[HSE06 on r²SCAN geometries] a-In-Ga-O (cation ratio In:Ga = 1:5), O atom (bonded to 3 Ga; 3.62 Å from the defect) at an O vacancy holding one H (charge +1; as H on metal; the missing O was bonded to 1 In and 2 Ga; nearest metals Ga at 1.6 Å, Ga at 2.0 Å, In at 2.5 Å, Ga at 3.3 Å and Ga at 3.6 Å) (remark: such values missed their lab check; a learned potential made the glass): C_Q(¹⁷O) = 5.64 MHz
[r2SCAN meta-GGA] a-In-Zn-O (cation ratio In:Zn = 1:1), O atom (bonded to 2 In and 2 Zn at 1.88 to 2.23 Å), quenched sample no. 6, free of defects (remark: such values missed their lab check; a learned potential made the glass): C_Q(¹⁷O) = -1.28 MHz, EFG asymmetry parameter η = 0.57